Simulation summary

DFT (LDA) run on WSiAs (P4/nmm, #129) finished: D(E) averaged from about 0.2 eV below to about 0.2 eV above E_F = 0.509 states/eV per atom
WC run on V2N (P-3m1) finished: D(E) averaged from about 0.2 eV below to about 0.2 eV above E_F = 0.574 states/eV per atom, ⟨v_F⟩ = 3.934 10⁵ m/s
WC run on CaPbO3 (Pm-3m) (remark: doubtful) finished: D(E) averaged from about 0.2 eV below to about 0.2 eV above E_F = 0.123 states/eV per atom
DFT-PBEsol run on TlMgCa6 (R-3m, #166) finished: D(E) averaged from about 0.2 eV below to about 0.2 eV above E_F = 0.847 states/eV per atom
revPBE run on CuPt (P3m1, #156) finished: D(E) averaged from about 0.2 eV below to about 0.2 eV above E_F = 0.544 states/eV per atom
DFT-r2SCAN run on Ru5Lu (P6/mmm, #191) finished: D(E) averaged from about 0.2 eV below to about 0.2 eV above E_F = 0.965 states/eV per atom, DOS spin polarization near E_F = -1.23 %, largest atomic spin magnetic moment = 1.209 μ_B
DFT-PBEsol run on WHfSe5 (I4mm, #107) finished: D(E) averaged from about 0.2 eV below to about 0.2 eV above E_F = 0.577 states/eV per atom
r2SCAN+D3(BJ) run on InLiO2 (P4/mmm, #123), pressure: 20 GPa finished: D(E) averaged from about 0.2 eV below to about 0.2 eV above E_F = 0.019 states/eV per atom